Computed values

DFT (PBEsol) predicts that L12 CrPt3 (111) (8.9 Å slab) has a spin polarisation near the Fermi level of 41.24 % and a largest spin moment on one atom of 3.019 μB.
DFT (PBEsol) predicts that a (0001)-oriented slab of Ba (t ≈ 14 Å, outermost Ba atoms replaced with Eu) has a spin polarisation near the Fermi level of 38.84 % and a largest spin moment on one atom of 7.211 μB.
r2SCAN meta-GGA predicts that a neutral vacant Co site (site 1 of 2) in tetragonal Ti5Co4Pd (P4/mmm, #123) (40 atoms/cell) has a spin polarisation near the Fermi level of 41.31 % and a largest spin moment on one atom of 1.293 μB.
DFT (PBEsol) gives a (001)-oriented slab of Rh3Ni4 (approx. thickness: 12 Å, orientation: {100} (parent cubic basis), substitution: Ir for outermost Rh) a spin polarisation near the Fermi level of -19.59 %.
DFT-LDA gives tetragonal FePt5 (110) (P4/mmm, #123) (7.7 Å slab) a spin polarisation near the Fermi level of -6.14 % and a largest spin moment on one atom of 3.161 μB.
r2SCAN meta-GGA gives W substituting for vanadium in tetragonal MgV2O4 (I4_1/amd, #141) (1 of 8 replaced) a spin polarisation near the Fermi level of 26.66 %, a net spin moment of the cell of 3.53 μB and a largest spin moment on one atom of 1.876 μB.
DFT (PBEsol) gives trigonal U2PN2 (10-11) (P-3m1, #164) (8.7 Å slab) a spin polarisation near the Fermi level of 65.97 %.
DFT (PBEsol) predicts that C15 YbCo2 has a spin polarisation near the Fermi level of -59.98 % and a largest spin moment on one atom of 1.367 μB.